compound	space group	theory	result
In3CoBa	Pm-3m	AM05	E_form -0.3 eV/atom
Li4KNBr2	R-3m	optB88-vdW	calculated energy band gap 1.2 eV
HgZn3Te2S2	Cm	r2SCAN+D3(BJ)	volume per atom 25 Å³ per atom
CdZnBa4As4	Cm	PBEsol	first-shell ⟨d⟩ at the Ba site 3.316 angstrom